Calculated properties

formula; case; method; minimum interatomic distance between H of the adsorbed molecule and Ru of the substrate surface [Å]; height of the precursor's Hf relative to the undisturbed layer's topmost non-H atom [Å]; Q_Bader(adsorbate) [e]
bare Ru(0001); "tetrakis(ethylmethylamido)hafnium adsorbed on a full inhibitor layer of aniline (bound by aniline → C6H6N* + ½ H2; 1.9 per nm²), 1.57 nm² cell"; r2SCAN+rVV10; 2.70; 3.3; -0.01